DFT results

Task: estimate the LAK on r²SCAN geometries result for an In atom (neighbours O at 2.13, 2.16, 2.18, 2.27, 2.28 and 2.31 Å; nearest metal Zn at 3.08 Å; 5.89 Å from the defect) at an O vacancy (charge +1; the missing O was bonded to 2 In and 1 Zn; nearest metals Zn at 2.0 Å, In at 2.0 Å, In at 2.0 Å, In at 3.6 Å and Zn at 3.6 Å) in amorphous indium zinc oxide with an atomic In:Zn ratio of 2:1 (remark: not checked against measurements; a learned potential made the glass; the structure isn't a minimum in HSE06; it may ionize in a larger cell; the isotropic part lacks core polarization; this form is never the stable one in HSE06).
Answer: ¹¹⁵In isotropic hyperfine coupling constant 41.5 MHz, ¹¹⁵In HFCC (smallest-magnitude principal component) 39.6 MHz, middle eigenvalue of the In-115 hyperfine matrix (ordered by magnitude) 39.9 MHz and largest-magnitude principal value of the ¹¹⁵In hyperfine tensor 45.1 MHz

Task: estimate the LAK + a wind-force scattering model result for the vacancy-mediated jump of one Ag solute atom into an adjacent vacant Au site in gold (Au) [Fm3̄m] (jump vector (0, 0.5, 0.5) in fractional coordinates, jump length 2.92 Å) (remark: the same calculation in r2SCAN missed its lab check; the calculated sign isn't robust).
Answer: wind effective valence times resistivity, K, with the current parallel to the atomic jump (negative sign for a wind force along the electron flow) -12 micro-ohm cm